Formula, Method, Length of the breaking C-H bond in the transition state [Å], "Absolute value of the transition-state imaginary frequency, frozen slab [cm-1]", net QTAIM charge on the adsorbate in the transition state [e], ΔZPE‡ (forward) [eV]
CH3N(CH2)NH2* dissociation to CH3N(CH)NH2* + H* at the (0001) surface of ruthenium, rev-vdW-DF2, 1.60, 886, -0.27, -0.15